{"compound": "In2O3 (amorphous)", "system": "reaction In-O + CH3OH → In-OCH3 + H-O of one molecule with one In-O bond, a single bond of length 2.24 Å selected for low TS energy, target In bound to 5 O, departing O bound to 4 In at 97°, 101° and 135° from the bond", "method": "r²SCAN+rVV10", "remark": "a learned potential made the glass; other bonds change too; the molecule falls apart with no barrier", "zero-point correction to the reaction energy (from the free gas and the empty glass) [eV]": 0.16}
{"compound": "tungsten mononitride (WN)", "space_group": "Pm-3m, No. 221", "system": "C hopping between interstitial positions, via a kick-out step in which C replaces a lattice N atom", "method": "r2SCAN", "remark": "not checked against measurements; a lower path may have been missed; reaching this path from the most stable site may cost more", "migration barrier for diffusion in three dimensions (without zero-point energy) [eV]": 5.69, "migration barrier for diffusion in three dimensions (with zero-point energy) [eV]": 5.68}
{"compound": "amorphous In-Ga mixed oxide with a molar In-to-Ga ratio of 1:5", "system": "O atom (neighbours Ga at 1.86 Å (which has 5 O), Ga at 1.87 Å (4 O), Ga at 1.90 Å (5 O); 3.82 Å from the defect) at an O vacancy (charge 0; the missing O was bonded to 3 Ga; nearest metals Ga at 1.5 Å, Ga at 1.8 Å, Ga at 2.1 Å, Ga at 3.2 Å and Ga at 3.5 Å), broadening of 1 eV, energy axis shifted so the ZnO peak matches experiment", "method": "r²SCAN with half a core hole", "remark": "not checked against measurements; a learned potential made the glass", "peak cross-section of the O K-edge absorption (1st of 4 peaks) [Mb]": 0.97, "peak cross-section of the O K-edge absorption (2nd of 4 peaks) [Mb]": 1.12, "peak cross-section of the O K-edge absorption (3rd of 4 peaks) [Mb]": 1.24, "peak cross-section of the O K-edge absorption (4th of 4 peaks) [Mb]": 0.39}
{"compound": "elementary step Rh(hfac)(CO)2* → Rh(CF3C(O)CC(CF3)O)(CO)2* + H* on CH3-precovered Rh(111) (2.5 CH3/nm²)", "system": "1.57 nm² cell, hfac: hexafluoroacetylacetonate", "method": "rev-vdW-DF2", "remark": "this method missed its lab check on clean surfaces' barriers; the search may have missed a lower arrangement of the layer", "activation barrier from the adsorbed reactant [eV]": 1.48, "energy of the transition state relative to the gas-phase reactant [eV]": -1.98, "energy of the transition state less that on the clean surface, both relative to the gas [eV]": 0.04}
{"compound": "clean W(110) surface", "system": "C atom (bonded to H, 2 C and Ru, and to W of the surface) of intact adsorbed Ru(EtCp)2, adsorbate coverage of 0.88 per nm²", "method": "PBEsol ΔSCF on r²SCAN+rVV10 geometries", "remark": "its lab check passed, but had no case like this; partly dissociated, with a bond stretched by over 18%", "core-level C 1s binding energy (from the Fermi level, calibrated to one measured line) [eV]": 284.41}
{"compound": "clean Co(0001) surface", "system": "surface Co atom (bonded to 9 Co, and to C of the adsorbate; level with the adsorbate-free surface's top heavy atom) beside intact adsorbed benzotriazole, adsorbate coverage of 1.19 per nm²", "method": "PBEsol ΔSCF on r²SCAN+rVV10 geometries", "remark": "its lab check passed, but had no case like this; its calibration, in a metal, may not carry over; about the mean of a spin-split line", "core-level Co 2p3/2 binding energy (from the Fermi level, calibrated to one measured line) [eV]": 778.16}
{"compound": "amorphous 5:1:6 indium-gallium-zinc oxide", "system": "Ga atom (bonded to 5 O; to 4 O without the defect; 3.87 Å from the defect) at interstitial H (charge -1; as H on metal; nearest metals Zn at 1.6 Å, In at 2.0 Å, Zn at 2.4 Å, Zn at 2.6 Å and Zn at 3.2 Å)", "method": "LAK on r²SCAN geometries", "remark": "such values missed their lab check; a learned potential made the glass; usually not the lowest form at this charge; includes a lasting rearrangement of the glass", "quadrupole coupling C_Q of ⁷¹Ga [MHz]": -15.8}
{"compound": "4H-silicon carbide", "system": "point defect Re_{Si}, minimum-energy configuration at every charge state", "method": "HSE06", "remark": "its two charges lie on unlike sites or axes; not checked against measurements", "transition level above valence band (+1/0) [eV]": 1.94, "pressure coefficient of the transition level's height above the valence band (+1/0) [meV/GPa]": 4, "pressure coefficient of the transition level's depth below the conduction band (+1/0) [meV/GPa]": -2}
{"compound": "Al(CH3)2Cl/Al-terminated Al3Ti(110) with an I precoverage of 6.4 nm⁻²", "system": "supercell area of 1.4 nm²", "method": "RPBE//rev-vdW-DF2", "remark": "the same calculation in rev-vdW-DF2 missed its lab check on clean surfaces; the surface itself rearranges; the layer rearranges into a lower form than its reference; an adsorbed state may be short-lived; an adsorbate has partly split; it binds differently on the clean surface", "change in adsorption energy from the clean surface (positive if weaker) [eV]": 0.75}
{"compound": "amorphous In-Zn mixed oxide with a molar In-to-Zn ratio of 2:1", "system": "O atom (bonded to 3 In and 1 Zn; 2.35 Å from the defect) at an O vacancy (charge +2; the missing O was bonded to 3 In and 1 Zn; nearest metals Zn at 2.1 Å, In at 2.4 Å, In at 2.5 Å, In at 3.0 Å and Zn at 3.7 Å)", "method": "LAK on r²SCAN geometries", "remark": "such values missed their lab check; a learned potential made the glass; includes a lasting rearrangement of the glass; the sign means little, as η is near 1", "quadrupole coupling C_Q of ¹⁷O [MHz]": -2.37}
{"compound": "CH3 adsorbed on the PF3-precovered (2.9 nm⁻²), Al/Ir-terminated IrAl(110) surface", "system": "supercell area of 1.02 nm²", "method": "RPBE//rev-vdW-DF2", "remark": "the same calculation in rev-vdW-DF2 missed its lab check on clean surfaces", "adsorption energy (negative if bound) [eV]": -1.54, "change in adsorption energy from the clean surface (positive if weaker) [eV]": 0.03}
{"compound": "gas-phase dissociative ionization e⁻ + ScCl2(NHtBu) → ScCl2 + NHtBu⁺ (rearranged) + 2 e⁻", "method": "B2GP-PLYP-D3(BJ)//ωB97X-D3(BJ)", "remark": "not checked against measurements", "thermochemical threshold energy at 0 K [eV]": 9.32}